First-principles data

Within ωB97X-D3(BJ), the complex of Ga(C<sub>2</sub>H<sub>5</sub>)<sub>3</sub> with atomic bromine that precedes the gas-phase abstraction yielding Ga(CH<sub>3</sub>CH)(C<sub>2</sub>H<sub>5</sub>)<sub>2</sub> and HBr (spin multiplicity 2) is found to have an interatomic distance R(C-H) for the bond cleaved during the reaction of 1.10 Å, a Mayer bond order of the reaction's scissile C–H bond of 0.93, a r(Br–H) for the bond made in the reaction of 3.25 Å and a MBO(Br–H) for the bond formed during the reaction of 0.00. Al(N(CH<sub>3</sub>)<sub>2</sub>)3 + Cl → Al(CH<sub>3</sub>NCH<sub>2</sub>)(N(CH<sub>3</sub>)<sub>2</sub>)2 + HCl (gas-phase abstraction) was studied in ωB97X-D3(BJ), where its length of the reacting C–H bond in the first reactant equals 1.11 Å, its Mayer bond order in reactant 1 of the C–H bond involved in the reaction equals 0.95, its Al partial charge in the first reactant (Hirshfeld scheme) equals 0.58 e and its Hirshfeld (stockholder) charge on the carbon atom at the site of reaction in the first reactant equals -0.07 e. the transition state of the gas-phase abstraction Ru(MeCp)2 + NH2 → Ru(cyclo[C(CH2)CHCHCHCH])(MeCp) + NH3 (reaction path with 2S+1 = 2) was studied in ωB97X-D3(BJ), where its r_C–H (breaking bond) equals 1.29 Å, its breaking-bond C-H MBO equals 0.60, its forming N–H bond length equals 1.30 Å and its MBO(N···H) for the bond being formed equals 0.48. Within ωB97X-D3(BJ), the gas-phase abstraction Nb((CH3)3CN)(N(CH3)2)3 + CH3 → Nb(CH3C(CH2)(CH3)N)(N(CH3)2)3 + CH4 is found to have a length of the reacting C–H bond in the first reactant of 1.10 Å, a Mayer bond order in reactant 1 of the C–H bond involved in the reaction of 0.96, a Nb partial charge in the first reactant (Hirshfeld scheme) of 0.78 e and a Hirshfeld (stockholder) charge on the carbon atom at the site of reaction in the first reactant of -0.12 e. Within ωB97X-D3(BJ), the product complex (PC) for the abstraction Hf(CH<sub>3</sub>O)<sub>4</sub>(g) + OH(g) → Hf(CH<sub>3</sub>O)<sub>3</sub>(HCHO)(g) + H<sub>2</sub>O(g) (spin multiplicity 2) is found to have an interatomic distance R(C-H) for the bond cleaved during the reaction of 2.17 Å, a Mayer bond order of the reaction's scissile C–H bond of 0.14, a r(O–H) for the bond made in the reaction of 0.98 Å and a MBO(O–H) for the bond formed during the reaction of 0.91. TS(Ru(PF<sub>3</sub>)<sub>4</sub> + CH<sub>4</sub> → RuH(CH<sub>3</sub>)(PF<sub>3</sub>)<sub>4</sub>, gas-phase oxidative addition) (on the singlet potential energy surface) was studied in ωB97X-D3(BJ), where its r_C–H (breaking bond) equals 1.48 Å, its breaking-bond C-H MBO equals 0.36, its forming Ru–C bond length equals 2.31 Å, its MBO(Ru···C) for the bond being formed equals 0.61, its forming Ru–H bond length equals 1.64 Å and its MBO(Ru···H) for the bond being formed equals 0.60. Within ωB97X-D3(BJ), the gas-phase abstraction MoH2(EtCp)2 + OH → MoH2(cyclo[C(CH2CH2)CHCHCHCH])(EtCp) + H2O is found to have a length of the reacting C–H bond in the first reactant of 1.10 Å, a Mayer bond order in reactant 1 of the C–H bond involved in the reaction of 0.97, a Mo partial charge in the first reactant (Hirshfeld scheme) of 0.35 e and a Hirshfeld (stockholder) charge on the carbon atom at the site of reaction in the first reactant of -0.12 e. the complex of Ta(CH<sub>3</sub>)<sub>3</sub>Cl<sub>2</sub> with atomic chlorine that precedes the gas-phase abstraction yielding Ta(CH<sub>2</sub>)(CH<sub>3</sub>)<sub>2</sub>Cl<sub>2</sub> and HCl (spin multiplicity 2) was studied in ωB97X-D3(BJ), where its interatomic distance R(C-H) for the bond cleaved during the reaction equals 1.10 Å, its Mayer bond order of the reaction's scissile C–H bond equals 0.93, its r(Cl–H) for the bond made in the reaction equals 2.84 Å and its MBO(Cl–H) for the bond formed during the reaction equals 0.00. the abstraction B(CH<sub>3</sub>)<sub>3</sub>(g) + O(g) → B(CH<sub>2</sub>)(CH<sub>3</sub>)<sub>2</sub>(g) + OH(g) was studied in ωB97X-D3(BJ), where its length of the reacting C–H bond in the first reactant equals 1.11 Å, its Mayer bond order in reactant 1 of the C–H bond involved in the reaction equals 0.91 and its Hirshfeld (stockholder) charge on the carbon atom at the site of reaction in the first reactant equals -0.22 e. the first-order saddle point along the gas-phase abstraction path from Ga(C<sub>2</sub>H<sub>5</sub>)<sub>3</sub> + CF<sub>3</sub> to Ga(C<sub>2</sub>H<sub>4</sub>)(C<sub>2</sub>H<sub>5</sub>)<sub>2</sub> + CHF<sub>3</sub> (reaction path with 2S+1 = 2) was studied in ωB97X-D3(BJ), where its r_C–H (breaking bond) equals 1.28 Å, its breaking-bond C-H MBO equals 0.64, its forming C–H bond length equals 1.45 Å and its MBO(C···H) for the bond being formed equals 0.41. the transition state of the gas-phase abstraction Rh(EtCp)(chd) + OH → Rh(cyclo[C(CH2CH2)CHCHCHCH])(chd) + H2O (doublet path; chd: 1,3-cyclohexadiene) was studied in ωB97X-D3(BJ), where its r_C–H (breaking bond) equals 1.21 Å, its breaking-bond C-H MBO equals 0.69, its forming O–H bond length equals 1.33 Å and its MBO(O···H) for the bond being formed equals 0.38. Within ωB97X-D3(BJ), the first-order saddle point along the gas-phase abstraction path from Pt(CH<sub>3</sub>)<sub>2</sub>(CO)<sub>2</sub> + OH to Pt(CH<sub>2</sub>)(CH<sub>3</sub>)(CO)<sub>2</sub> + H<sub>2</sub>O (reaction path with 2S+1 = 2) is found to have a r_C–H (breaking bond) of 1.16 Å, a breaking-bond C-H MBO of 0.77, a forming O–H bond length of 1.47 Å and a MBO(O···H) for the bond being formed of 0.27. Within ωB97X-D3(BJ), the transition state of the gas-phase abstraction Pt(MeCp)(CH3)3 + O → Pt(cyclo[C(CH2)CHCHCHCH])(CH3)3 + OH (reaction in the triplet state) is found to have a r_C–H (breaking bond) of 1.22 Å, a breaking-bond C-H MBO of 0.69, a forming O–H bond length of 1.34 Å and a MBO(O···H) for the bond being formed of 0.36. Within ωB97X-D3(BJ), the transition state of the gas-phase abstraction Ru(cymene)(chd) + CH3 → Ru(cyclo[CH2CHCHCHCHCH])(cymene) + CH4 (doublet path; chd: 1,3-cyclohexadiene, cymene: p-cymene) is found to have a r_C–H (breaking bond) of 1.27 Å, a breaking-bond C-H MBO of 0.56, a forming C–H bond length of 1.43 Å and a MBO(C···H) for the bond being formed of 0.48. Within ωB97X-D3(BJ), the reactant complex of the gas-phase abstraction Sc(Me-amd)Cp2 + H → Sc(CH3NC(CH3)NCH2)Cp2 + H2 (doublet; Me-amd: N,N'-dimethylacetamidinate) is found to have an interatomic distance R(C-H) for the bond cleaved during the reaction of 1.10 Å, a Mayer bond order of the reaction's scissile C–H bond of 0.96, a H–H distance (bond formed in the reaction) of 3.30 Å and a H–H Mayer bond order (bond formed in the reaction) of 0.00. the transition state of the gas-phase abstraction Pt(CH3)3Cp + CH3 → Pt(CH2)(CH3)2Cp + CH4 (reaction path with 2S+1 = 2) was studied in ωB97X-D3(BJ), where its r_C–H (breaking bond) equals 1.31 Å, its breaking-bond C-H MBO equals 0.56, its forming C–H bond length equals 1.39 Å and its MBO(C···H) for the bond being formed equals 0.50.